DFT results

tetragonal AgNaCl2 (P4/mmm) by r²SCAN, of the electrons alone -> optical index n 1.860, birefringence 0.002